First-principles data

Compound	Symmetry	Functional	Average bond length from Nb to its 12 closest atoms [Å]
ZrNb2Ga9	C2/m	DFT-PBEsol	2.833